ωB97M-V//ωB97X-D3(BJ) predicts that the gas-phase dissociation TiCpBr⁺ → TiCp + Br⁺ (remark: not checked against measurements; a ground state's spin is unsure) has an E_diss at 0 K of 9.70 eV.

r²SCAN predicts that polar Pca2₁ HfO₂ containing Ca on 3.12% of cation sites together with compensating O-site vacancies on 1.56% of O sites ((001)-oriented film at -3% epitaxial strain, biaxial, one Hf₃₁CaO₆₃ special quasirandom structure, uniform switching through the t-phase) (remark: not checked against measurements) has an energy barrier for polarization reversal of 75.2 meV per formula unit, an energy difference between the reversed and initial states at fixed dopant positions of 23.7 meV per formula unit and a ½ΔP on switching, c-axis component of 56.8 μC/cm².

r²SCAN-D4//ωB97X-D3(BJ) gives the gas-phase ion-pair formation e⁻ + HfH(NMe2)2 → HfH(NMe2)⁺ + NMe2⁻ + e⁻ (remark: not checked against measurements) a 0 K thermochemical threshold energy of 9.80 eV.

r²SCAN with half a core hole predicts that an O atom (neighbours Ga at 1.88 Å (which has 4 O), Ga at 1.95 Å (4 O), Zn at 2.06 Å (4 O), Zn at 2.23 Å (5 O)) in InGaZnO₄ in a low-density amorphous state at 5.53 g/cm³ (pristine, quenched model 2, 1 eV broadening, energies calibrated against the measured ZnO peak) (remark: such values missed their lab check; a learned potential made the glass) has an O K-edge absorption onset at a cross section of 0.25 Mb of 532.79 eV, a centroid energy of the O K-edge absorption spectrum between 528 and 548 eV of 538.66 eV, an O K-edge XAS peak position (1st of 2 peaks) of 535.5 eV and an energy of the 2nd of 2 maxima in the oxygen K-edge X-ray absorption spectrum of 540.1 eV.

HSE predicts that the v_O defect in ferroelectric orthorhombic HfO₂ (charge +1, spin 1/2, on the O site with 3 Hf at a mean 2.10 Å, about C1 symmetry, nucleus: Hf with 7 O at 2.04 to 2.26 Å, 6.47 Å from the atom with the most spin) (remark: the electron may be partly the host's own) has a Voronoi spin population of the atom of 0.004 electrons and a d contribution to the site's PAW-sphere spin magnetisation of 0.003 electrons.

LAK on r²SCAN geometries predicts that an O atom (bonded to 3 In; 3.83 Å from the defect) at interstitial H (charge -1; as a hydroxyl; nearest metals Ga at 2.4 Å, In at 2.8 Å, In at 3.0 Å, In at 3.1 Å and In at 3.1 Å) in amorphous InGaZnO_x (In/Ga/Zn molar ratio 10/1/1) (remark: such values missed their lab check; a learned potential made the glass; metals trap two of the electrons, and in HSE06 such forms are almost never as stable as charge +1; includes a lasting rearrangement of the glass) has a C_Q (e²qQ/h) of ¹⁷O of 4.95 MHz.

RPBE on r²SCAN+rVV10 geometries gives an MFM capacitor at V = 0 (film: Pca21 Hf₀.₅Zr₀.₅O₂ (001), both electrodes: Pt (110)) (8 cation planes thick, ordered alloy, fcc Pt strained to fit the film, abrupt single-domain model, polarization counted from cubic fluorite, polarized from bottom to top, with one O vacancy in the outermost layer at the bottom interface, one per 79 Å², neutral cell) (remark: not checked against measurements; the electrode is strained by up to 5.7%; an electrode reconstructed) a formation energy of a vacancy with respect to O₂ at 0 K, without correction of 1.88 eV.

HSE06-D3(BJ)//r²SCAN+rVV10 gives the etch step (*O)3Si(OH) + HF(g) → (*O)2SiF(OH) + *OH (HF breaking the Si-O back bond) on amorphous SiO₂ surface with OSiMe3 and OH coverages of 2.1 and 2.1 nm⁻², respectively (scission of the 1.60 Å bond at the Si with starting Si-O bonds of 1.60, 1.61, 1.62 and 1.65 Å, in-plane cell area 1.45 nm²) (remark: one patch of a glass that a learned potential made; one site of one small amorphous model) a calculated energy gap Eg of the thin slab with its surface states prior to the reaction of 6.50 eV, a HOMO level of the slab before the etch step (E_vac = 0) of -7.68 eV, a position of the slab's lowest empty level prior to reaction, with the vacuum level set to zero of -1.18 eV, a calculated electronic gap of the thin slab model at the TS geometry, counting surface states of 6.50 eV and a calculated HOMO–LUMO gap of the thin slab with the reaction products adsorbed, including surface states of 6.50 eV.

optB88-vdW//rev-vdW-DF2 gives scission of TiF₄* into TiF₃* and F* on γ-TiAl(110) terminated by Al (remark: this method puts whole depositions too far uphill) a ΔEr (each adsorbed species calculated separately) of 0.87 eV.

RPBE predicts that the Σ11 (332)[1-10] symmetric tilt grain boundary in rock-salt TaC (remark: not checked against measurements; a lower structure may exist) has a work of separation (W_sep) of 4.45 J/m^2.

HSE06+D3(BJ)//r²SCAN+rVV10 predicts that a single Ni adatom on uncoated GaN(101̄0) (remark: the same calculation in r2SCAN+rVV10 missed its lab check on metal adatoms; functionals disagree on its spin) has an atomic adsorption energy with respect to the isolated atom (negative means binding) of -2.474 eV.

scalar-relativistic r²SCAN predicts that the S + Cs system (two neutral atoms in free space) (lowest state found, referenced to the free atoms) (remark: not checked against measurements) has an interatomic potential at 1.2 Å of 79.75 eV, an interatomic potential at 1.3 Å of 53.71 eV, an interatomic potential at 1.4 Å of 35.61 eV, an interatomic potential at 1.5 Å of 23.44 eV, an interatomic potential at 1.6 Å of 15.30 eV and an interatomic potential at 1.8 Å of 5.806 eV.